Within r2SCAN+rVV10, C3H4O2N2 [C2/c] is found to have a crystallographic density Dx of 1.79 g/cc, an E_hull (compound itself excluded from the hull) of 94 meV per atom and an E_coh per atom of 4.87 eV atom⁻¹.
CuHgSe2 [I-42d] was studied in r2SCAN+rVV10, where its formation energy from the elements equals -0.18 eV atom⁻¹.